Computed values

Q: What does r²SCAN+rVV10 give for InSbGeTe4 in R3m, #160 ((0001)-plane biaxial strain: +2%)?
A: The lowest zone-center optical phonon frequency (negative if imaginary) is -31.64 cm⁻¹.

Task: estimate the BEEF-vdW result for Zr2TiTe6 in P-3m1, #164.
Answer: lowest zone-center optical phonon frequency (negative if imaginary) 18.08 cm⁻¹